DFT results

monoclinic CsK2HSe2O8 in Cm
functional: OFR2
remark: doubtful: the cell and its end members may not have kept one structure
energy of mixing ΔE_mix (reference states: Cs3HSe2O8 and K3HSe2O8, both in space group C2/m): 11.88 meV per atom